Simulation summary

| formula | system | functional | result |
|---|---|---|---|
| gaseous LuOCl⁺ | doublet, cation of: chlorooxolutetium | ωB97X-D3(BJ) | d(Lu–O) 1.967 Å; d(Lu–Cl) 2.296 Å; chlorine–lutetium–oxygen angle 108 degrees |
| gaseous LuOF⁻ | doublet, anion of: fluorooxolutetium | ωB97X-D3(BJ) | d(Lu–O) 1.848 Å; d(Lu–F) 2.051 Å; fluorine–lutetium–oxygen angle 116 degrees |